First-principles data

a-InGaZnO (In:Ga:Zn = 5:1:6), O atom (neighbours Zn at 1.98 Å (which has 4 O), Zn at 2.00 Å (4 O), In at 2.14 Å (4 O), In at 2.23 Å (6 O); 3.18 Å from the defect) at an O vacancy (charge +1; the missing O was bonded to 2 In and 2 Zn; nearest metals In at 1.7 Å, In at 2.1 Å, Zn at 2.4 Å, Zn at 2.7 Å and Zn at 2.9 Å)
functional: LAK on r²SCAN geometries
remark: a learned potential made the glass; it may ionize in a larger cell; this form is never the stable one in HSE06
net s spin on the atom (in its PAW sphere): 0.006 electrons
net p spin on the atom (in its PAW sphere): 0.064 electrons

gaseous SiCpCl3, name: trichloro(cyclopentadienyl)silane
functional: B2GP-PLYP-D3(BJ)//ωB97X-D3(BJ)
remark: not checked against measurements
vertical ionization energy: 8.81 eV
adiabatic ionization energy: 8.45 eV
adiabatic electron affinity: 0.37 eV
anion vertical detachment energy: 2.48 eV

gas-phase reaction e + SnF4(OH2) → H2O⁺ + SnF4 + 2e
functional: B2GP-PLYP-D3(BJ)//ωB97X-D3(BJ)
remark: not checked against measurements
thermochemical threshold energy at 0 K: 13.17 eV

one excess Bi atom in methyl-terminated silicate glass (SiCOH) having 2 methyl groups per 3 Si atoms, total charge +1, EF halfway between the band edges, sample mean over cells with the metal at each cell's lowest-energy site
functional: PBEsol on r²SCAN geometries
remark: not checked against measurements; the glass is a bond-switching model
solution energy (against bulk Bi): 2.79 eV
solution energy (against a free Bi atom): -0.11 eV

HF2⁻-induced Si–O bond scission in Si(CH3)(OH)2–OSi(OH)3 (low-k OSG cluster model) in aqueous solution, 3 additional explicit water molecules, 1 M etchant, associative mechanism
functional: ωB97M-V/SMD//B3LYP-D4
remark: this method missed its lab check
electronic energy of the reactant complex relative to the separated reactants: -76.8 kJ/mol
electronic energy of the first transition state relative to the separated reactants (Si-F forms and H transfer): -31.3 kJ/mol
electronic energy of the first intermediate relative to the separated reactants (adduct): -36.1 kJ/mol
electronic energy of the second transition state relative to the separated reactants (H transfer): -33.2 kJ/mol
electronic energy of the second intermediate relative to the separated reactants (adduct): -41.6 kJ/mol
electronic energy of the third transition state relative to the separated reactants (Si-O breaks): -39.1 kJ/mol

bare Ru(0001) surface, HfCl4 adsorbed on a full inhibitor layer of N,N-dimethylaniline (bound by PhNMe2 → C8H10N* + ½ H2; 1.9 per nm²), less one molecule per cell,, at a gas pressure of 10 Pa, in a 1.57 nm² simulation cell
functional: transition-state theory on r²SCAN+rVV10
remark: not checked against measurements; with estimated vibrations
log10 of the equilibrium fractional coverage by the intact molecule, ignoring reactions (250 °C): 0.0

amorphous Al2O3 with 7.2 OH per nm², reaction O-H* + Ru(tmm)(CO)3 → O-Ru(CO)3(tmm·H)* (Ru(tmm)(CO)3 = tricarbonyl(trimethylenemethane)ruthenium), 1.11 nm² cell
functional: rev-vdW-DF2//r²SCAN+rVV10
remark: not checked against measurements; one patch of a glass that a learned potential made; the slab has a lower form
reaction energy (from the separated reactants to the adsorbed products): -0.29 eV

the reaction H2O* + I* → HI* + OH* on Ni/Si-terminated NiSi(111)
functional: r²SCAN+rVV10//rev-vdW-DF2
remark: not checked against measurements
reaction energy (each species adsorbed separately): 0.63 eV

[Ta(C2H6O7P2)(OH)3(H2O)](aq), octahedral, singlet, ligand bound by 2 phosphoryl O, protonated at alcohol O and phosphoryl O ×2; ligand, in any protonation state: 1-hydroxyethane-1,1-diphosphonate
functional: ωB97M-V/SMD//B3LYP-D4 with no outer waters
Wiberg bond order from Ta to the ligand's phosphoryl O: 0.56
lowest Wiberg bond order from Ta to hydroxide: 0.95
highest Wiberg bond order from Ta to hydroxide: 1.05
Wiberg bond order from Ta to water: 0.33

isolated HfO2(111) slab of 5 cation planes built from the cubic P-43m phase, in-plane lattice relaxed, with areas as cut, bare, held to its symmetry
functional: PBEsol on r²SCAN+rVV10 geometries
remark: not checked against measurements; keeps its phase only while its symmetry is held
surface energy (mean of both faces): 1.01 J/m²
energy relative to the bulk monoclinic (P21/c) phase: 437.0 meV per cation
magnitude of the difference between its faces' vacuum levels: 0.54 eV

amorphous InGaZnO4, O atom (bonded to 2 In and 2 Zn; 3.92 Å from the defect) at interstitial H (charge -1; as a hydroxyl; nearest metals Zn at 2.4 Å, Ga at 2.5 Å, Ga at 2.5 Å, In at 2.7 Å and Zn at 3.2 Å)
functional: r2SCAN
remark: not checked against measurements; a learned potential made the glass; metals trap two of the electrons, and in HSE06 such forms are almost never as stable as charge +1; includes a lasting rearrangement of the glass; without the cell's charged background, about 0.2 eV higher per unit of positive charge; with the core hole its sign may differ
initial-state O 1s binding-energy shift (relative to its element's mean in the defect-free film): 0.22 eV
initial-state O 1s binding-energy shift (relative to the same atom without the defect): 0.56 eV

scission of CH2NH2* into CHNH2* and H* on the (011) face of PtSi terminated by Si (axes b < a < c)
functional: rev-vdW-DF2
remark: not checked against measurements
reaction energy (each species adsorbed separately): 0.15 eV

Li2LaTa2O7 (I4/mmm), r2SCAN structure
functional: LAK + Boltzmann transport with a constant mean free path
remark: the same calculation in r2SCAN missed its lab check; the mean Hall coefficient's sign depends on the scattering that is assumed; so anisotropic that a polycrystal's value can lie far from the mean; numerically unsure, as it hardly conducts in one direction
ordinary weak-field Hall coefficient at 295 K (negative if electron-like) (field along a): -4.67 ×10⁻¹⁰ m³/C
ordinary weak-field Hall coefficient at 295 K (negative if electron-like) (field along c): -8.93 ×10⁻¹⁰ m³/C
ordinary weak-field Hall coefficient at 295 K (negative if electron-like) (averaged over directions): -6.09 ×10⁻¹⁰ m³/C

attack of HF2⁻(aq) that breaks the Ti–O bond of Ti(OH)3-OSi(OH)3 (a cluster representing titanium silicate), 3 additional explicit H₂O, etchant at 1 mol L⁻¹, path starting with binding of the new group at the metal center
functional: PBE0-D3(BJ)/SMD//B3LYP-D4
remark: this method missed its lab check; the metal has fewer neighbors than in many solids, so may react far more easily than its film; the metal may hold too few waters; ωB97M-V's barriers on metals are below measured ones; forms with a further bridge, which can be much lower, were left out
Gibbs energy barrier at 25 °C (largest rise from the reactants or any minimum reached first): 45.2 kJ/mol
log10 of the Eyring rate per bond in s⁻¹ (25 °C, 1 mol/L of etchant): 4.9

a-InGaZnO (In:Ga:Zn = 3:1:2), O atom (bonded to 2 Ga and 2 Zn; 3.58 Å from the defect) at interstitial H (charge +1; as a hydroxyl; nearest metals Zn at 2.5 Å, In at 2.7 Å, Ga at 2.8 Å, Ga at 3.0 Å and In at 3.1 Å)
functional: r2SCAN
remark: not checked against measurements; a learned potential made the glass; the structure isn't a minimum in HSE06; without the cell's charged background, about 0.2 eV higher per unit of positive charge; with the core hole its sign may differ
initial-state O 1s binding-energy shift (relative to its element's mean in the defect-free film): 1.08 eV
initial-state O 1s binding-energy shift (relative to the same atom without the defect): 0.47 eV

lanthanum-doped wurtzite Al0.67Sc0.33N (16.7% of cation sites), (0001) film, εxx = εyy = -2%, single SQS cell (Al24Sc16La8N48)
functional: PBEsol
remark: the same calculation in r2SCAN+rVV10 missed its lab check
optical permittivity perpendicular to c: 6.43
optical permittivity along c: 6.54